Zn3SiGe2N6 (C2/m) by DFT (LDA) (remark: doubtful) => hole mass (harmonic mean over directions) 0.638 m_e
ordered Mg0.25Cd0.25Zn0.5O (P3m1) by DFT-PBEsol => hole mass (harmonic mean over directions) 0.490 m_e, shear modulus (Hill average) 30.70 GPa, Young's modulus (Hill average) 85.25 GPa, elastic constant C11 170.3 GPa, elastic constant C12 104.2 GPa